First-principles data

According to rev-vdW-DF2, the SiCl4* → SiCl3* + Cl* step on Ni-terminated δ-Ni2Si (100) (indexed with b < a < c) bearing a precoverage of 22.9 Ni per square nanometre (1.05 nm² cell) (remark: the saddle is mainly another motion than the bond's breaking; further bonds break past the saddle) has a Cl–Si distance in the transition state, breaking bond of 2.08 angstrom, a TS imaginary mode frequency with a frozen slab (absolute value) of 62 cm⁻¹, a Bader charge on the adsorbate in the transition state (net) of -0.09 e and a zero-point energy correction to the forward activation energy of -0.02 eV.